r2SCAN+rVV10 gives Sb5 supported on 4H-SiC(0001) with one H bonded to every surface Si atom (lowest form found, unreacted with the surface) (remark: this method missed its lab check) a binding energy per atom against free atoms (positive if bound) of 2.22 eV and an energy to split into adsorbed clusters of 3 and 2 atoms of 2.47 eV.
r2SCAN gives Y on Ga's site at the threading mixed (a+c) dislocation in GaN [P63mc] (Burgers vector 1/3⟨11-23⟩, line along [0001], glide plane (1-100), lowest core structure found, one defect per 10.4 Å of line) (remark: this method missed its lab check in Si; may not be converged with the cell's size) a binding energy to the dislocation (positive if they attract, charge 0) of 2.28 eV.
DD-r2SCAN gives C_O–Y_Hf in baddeleyite-type hafnium(IV) oxide (in its lowest form at each charge) (remark: the supercell may bias an open shell's anisotropy; not checked against measurements) a slope of the formation energy with tensile biaxial strain in the (001) plane (charge +2, Fermi level at the valence band top) of -181 meV/% and a slope of the formation energy with tensile strain under uniaxial stress along [100] (charge +2, Fermi level at the valence band top) of -17 meV/%.
r2SCAN+rVV10 gives the ligand transfer F* + Sn(acac)2 → acac* + SnF(acac), which hands acac to a top Ca atom (originally bonded to 7 F) on CaF₂(111) surface (1.52 nm² cell) a lower bound on the transition state's imaginary frequency of 38 cm-1.
LAK on r2SCAN geometries gives substitutionally Al-doped w-CdS (P6₃mc), Al_Cd at 1.39% site fraction of the Cd sublattice, 2.8×10²⁰ cm⁻³ (periodic array of neutral dopants, at the undoped r2SCAN+rVV10 lattice, no spin-orbit coupling) (remark: the same calculation in HSE06 missed its lab check) a Fermi level above the valence band edge of 2.619 eV, a rise of the absorption edge of 0.707 eV, an optical effective mass of the electrons of 0.318 m_e and a unscreened plasma energy of 1.10 eV.
HSE06 predicts that Ge_Zn in zinc-blende ZnTe (in its lowest form at each charge) (remark: not checked against measurements) has a transition level above valence band (+1/0) of 0.82 eV, a pressure coefficient of the transition level's height above the valence band (+1/0) of 20 meV/GPa and a pressure coefficient of the transition level's depth below the conduction band (+1/0) of 89 meV/GPa.
LAK on r2SCAN geometries predicts that an O atom (bonded to 3 In; 2.62 Å from the defect) at an O vacancy holding one H (charge -1; as H on metal; the missing O was bonded to 3 In and 1 Zn; nearest metals In at 1.8 Å, In at 2.2 Å, Zn at 2.2 Å, In at 2.3 Å and Zn at 3.7 Å) in non-crystalline In–Ga–Zn oxide with [In]:[Ga]:[Zn] = 2:1:2 (remark: such values missed their lab check; a learned potential made the glass; it may ionize in a larger cell; metals trap two of the electrons, and in HSE06 such forms are almost never as stable as charge +1) has a quadrupole coupling C_Q of ¹⁷O of 3.34 MHz.
RPBE//r2SCAN+rVV10 predicts that the reaction Al* + 3 F* + 2 PEt3(g) → Al vacancy + AlF3(PEt3)2(g) at a top Al atom (originally bonded to 3 O and 3 F) on fluorinated α-Al₂O₃(0001) with 15.3 F/nm² (1.37 nm² cell) (remark: not checked against measurements) has an overall reaction energy per atom removed of 0.90 eV.
HSE06 gives Ni migration by the interstitial mechanism in wurtzite ZnO [P63mc] (path: the lowest for long-range travel within one plane, charge +2) (remark: a rival form or path lies close; the supercell may bias an open shell's anisotropy; not checked against measurements) a slope of the migration barrier with tensile biaxial strain in the (001) plane of -44 meV/%, a slope of the migration barrier with tensile strain under uniaxial stress along [100] (minimum over orientations) of -32 meV/% and a slope of the migration barrier with tensile strain under uniaxial stress along [100] (maximum over orientations) of 10 meV/%.
rev-vdW-DF2 predicts that Ru(EtCp)(dmpd) adsorbed on Ru(10-15) precovered with 1.2 (EtCp) per nm² (1.69 nm² cell, dmpd: 2,4-dimethylpentadienyl) (remark: this method missed its lab check on clean surfaces) has an adsorption energy (negative if bound) of -3.77 eV and a change in adsorption energy from the clean surface (positive if weaker) of 0.36 eV.
r2SCAN+rVV10 predicts that an O atom (in MoO2; bonded to Mo) of the adsorbed product of the step MoO2Cl* → MoO2* + Cl* (earlier: MoO2Cl2 dissociates at its bond to Cl) on bare Ge(100) in the p(2×2) buckled-dimer reconstruction (coverage 0.78 per nm²) (remark: the product may have lower forms) has a bond length O-Mo of 1.69 Å and a height above the adsorbate-free surface's top heavy atom of 0.6 Å.
optB88-vdW//rev-vdW-DF2 gives CH3CCHC adsorbed on Rh(100) (remark: the same calculation in rev-vdW-DF2 missed its lab check) a formation energy (against CH4(g) and H2(g)) of 3.43 eV.
B3LYP-D4/C-PCM gives the second transition state in the aqueous cleavage of the Si-C bond of SiF3-CH2F (a cluster model of a low-k film, as made or after a plasma) by HF (3 further explicit waters, etchant at 1 mol/L, associative path; at this point: Si-C breaks and H transfer) a Si-C distance (bond to the leaving group) of 2.289 Å and a magnitude of the imaginary frequency of 1331 cm-1.
rev-vdW-DF2 predicts that an ordered monolayer of the alkyne C14H26 (C-H* + R-C≡CH → C-CH=CHR*, R = dodecyl) on H-terminated (111) face of diamond, one H on every top C atom (3.65 molecules per nm², 1 per cell) (remark: this kind of calculation missed its lab check; such changes were mostly too negative) has a change in work function on coating (the step in the vacuum level, with no band bending) of -0.48 eV.
PBEsol on r2SCAN geometries predicts that Sc diffusion via vacancies in TiN (titanium(III) nitride) [Fm-3m, no. 225] (on Ti's site, paired with a vacancy of Ti) (remark: not checked against measurements) has a solute-vacancy binding energy (positive if they attract) of 0.02 eV.
RPBE on rescaled r2SCAN geometries predicts that a free-standing 1.11 nm thick (0001) film of MoP [P-6m2] (7 atomic layers, both faces Mo-terminated, with 5.5 Cl atoms/nm² adsorbed in an ordered layer on the top face, 300 K, current along [1-100]) (remark: not checked against measurements; the adsorbed atoms are so close that they probably repel and overlap) has a ballistic conductance per width (Fermi level shifted by -0.2 eV) of 10.2 G₀/nm, a ballistic conductance per width (Fermi level shifted by -0.1 eV) of 10.3 G₀/nm, a ballistic conductance per width (Fermi level shifted by +0.1 eV) of 8.36 G₀/nm and a ballistic conductance per width (Fermi level shifted by +0.2 eV) of 8.41 G₀/nm.
r2SCAN+rVV10 gives bare GaAs(110) following oxygen adsorption, 17.7 × 10¹⁴ cm⁻² O added (1.35 nm² cell) (remark: a rebuilt layer, which a real surface needn't reach) a mean Bader charge before the modification (surface Ga bonded to 1 O of the added atoms) of 0.73 e, a mean Bader charge after the modification (surface Ga bonded to 1 O of the added atoms) of 1.09 e, a mean length of the intact back bonds to As before the modification (surface Ga bonded to 1 O of the added atoms) of 2.459 Å and a mean length of the intact back bonds to As after the modification (surface Ga bonded to 1 O of the added atoms) of 2.471 Å.
RPBE//rev-vdW-DF2 predicts that SiHCl3 adsorbed on Si-terminated NbSi2(10-12) precovered with 5.2 I per nm² (1.53 nm² cell) (remark: the same calculation in rev-vdW-DF2 missed its lab check on clean surfaces; the surface itself rearranges) has an adsorption energy (negative if bound) of 0.33 eV.
r2SCAN with semicore states gives a Ga atom (bonded to 4 O at 1.85 to 1.89 Å) (the 3rd highest in coupling of 3 such) in amorphous oxide of In and Ga in the atomic ratio 1:5 (defect-free, quenched sample 7) (remark: such values missed their lab check; a learned potential made the glass) a quadrupole coupling C_Q of ⁷¹Ga of 10.5 MHz.
LAK on r2SCAN geometries predicts that a Ga atom (bonded to 5 O at 1.88 to 2.03 Å) in amorphous oxide of Ga and Zn in the atomic ratio 5:1 (defect-free, quenched sample 8) (remark: such values missed their lab check; a learned potential made the glass) has a quadrupole coupling C_Q of ⁷¹Ga of 7.5 MHz.
HSE06 on r2SCAN+rVV10 geometries gives polar orthorhombic (Pca21) Hf₀.₅Zr₀.₅O₂ with Er on 6.25% of the cation sites and compensating vacancies on 1.56% of the O sites (clamped to the polar phase's (111) plane at -2% biaxial strain, in its own lowest orientation, one quasi-random Hf15Zr15Er2O63 cell) (remark: not checked against measurements; 4f levels left out) a highest filled level relative to the polar Pca21 film's (aligned at the anions) of 0.00 eV and a lowest empty level relative to the polar Pca21 film's (aligned at the anions) of 0.00 eV.
PBEsol predicts that the band of the Si-O stretch of OH bonded to Si (mixed with the bend of OH bonded to Si; motion of the slab's own bonds; the lower in wavenumber of 2 such; one mode per cell) at the reacting site after the step O-H* + HfCp2Cl2 → O-Hf(C5H5)2Cl* + HCl on OH-terminated α-cristobalite SiO₂(101) with 4.9 single Si-OH groups per nm² (1.6 nm² cell) (remark: such values missed their lab check in r2SCAN+rVV10; the product may have lower forms) has a harmonic wavenumber of 871 cm-1.
PBEsol gives the band of the antisymmetric Ge-H stretch of GeH3 bonded to Ge (2 modes per cell) at the reacting site after the step Ge2H6(g) → GeH3* + GeH3* (at two bonded surface atoms (bare Ge and bare Ge)) on otherwise H-covered Si(110) (1.3 nm² cell) (remark: the product may have lower forms) a harmonic wavenumber (intensity-weighted mean) of 2072 cm-1.
r2SCAN on r2SCAN+rVV10 geometries gives a free-standing (-111) slab of monoclinic (P21/c) ZrO₂ with 6 cation layers (bare, doped with 1 Y for Zr and 1 interstitial H per 44 Å² cell, dopants in the second cation layer) (remark: the same calculation in r2SCAN+rVV10 missed its lab check) a segregation energy from the film's middle (negative if favorable) of 0.029 eV per Y.
r2SCAN + defect scattering theory predicts that interstitial O next to a vacancy of Lu in Al3Lu [Pm-3m] (remark: not checked against measurements) has a residual resistivity in the dilute limit of 24.1 μΩ cm per at.%.
PBEsol on r2SCAN+rVV10 geometries gives perovskite SrTiO3 with 1 Pb for Sr in 8 formula units (stress-free, space group R3, pseudocubic axes a ≤ b ≤ c) (remark: this method missed its lab check) an optical permittivity along a of 6.33, an optical permittivity along b of 6.33 and an optical permittivity along c of 6.33.
HSE06 on r2SCAN geometries predicts that an O atom (bonded to 1 In and 3 Zn; 3.30 Å from the defect) at an O vacancy holding one H (charge -1; as H on metal; the missing O was bonded to 2 In and 1 Zn; nearest metals In at 1.7 Å, Zn at 1.8 Å, In at 2.6 Å, Zn at 2.8 Å and In at 3.0 Å) in amorphous oxide of In and Zn in the atomic ratio 1:5 (remark: such values missed their lab check; a learned potential made the glass; it may ionize in a larger cell; metals trap two of the electrons, and in HSE06 such forms are almost never as stable as charge +1) has a quadrupole coupling C_Q of ¹⁷O of 2.79 MHz.
HSE06 ΔSCF on r2SCAN+rVV10 geometries predicts that a Hf atom (bonded to 4 N, and to N of the surface) of intact adsorbed Hf(NMe2)4 on bare (10-10)-oriented β-Si₃N₄ surface (coverage 0.76 per nm²) (remark: its lab check passed, but had no case like this; its calibration, in a metal, may not carry over; at best metastable, as a reacted form is lower; a bond of the surface opens; less sure, as electrons probably drifted into a level that the hole pulls down; less sure for a transition metal in a compound) has a core-level Hf 4f7/2 binding energy (from the vacuum level of the adsorbate-free surface, calibrated to one measured line) of 22.71 eV.
r2SCAN with HSE06 band edges gives vanadium (V, which isn't a vacancy) on Nb's site in B-Nb2O5 [C2/c] (remark: a further charge may be stable; this method missed its lab check) a highest stable charge of 0.00 e.
PBEsol on rescaled r2SCAN geometries gives the Cu-Ti complex formed by replacing two Al atoms with one Cu and one Ti in Al (aluminium) [Fm-3m, no. 225] (108-site supercell, 4.85 Å apart, on lattice sites 4.88 Å apart, sharing 2 host neighbours) (remark: the same calculation in r2SCAN missed its lab check on indium's pairs in Cu and Ag; may not be converged with the k-mesh) a binding energy (positive if they attract) of 0.034 eV.
a mean-field microkinetic model on RPBE//rev-vdW-DF2 (worse than guessing on published processes) gives thermally activated ALD of Ir on the (211) face of iridium by dosing (EtCp)Ir(1,3-CHD) and then H₂O (doses: 10 Pa for 2 s then 100 Pa for 10 s, with 5 s purges, chd: 1,3-cyclohexadiene) (remark: this model missed its lab check; every site acts as a step edge in the model; the precursor already loosens a ligand as it lands; the model has no sink for the precursor's carbon, so any that stays limits growth; near this end, growth that counts as self-limited may still rise with the dose) a lowest temperature of the ALD window (scanned from 50 to 400 °C) of 325 °C.
LDA predicts that the perovskite polymorph of BaTiO₃ (stress-free, space group R3m, pseudocubic axes a ≤ b ≤ c) (remark: the same calculation in r2SCAN+rVV10 missed its lab check; the cell is polar, so this may be a frozen ferroelectric's response) has a soft-mode share of the ionic permittivity along a of 0.76 and a soft-mode share of the ionic permittivity along b of 0.76.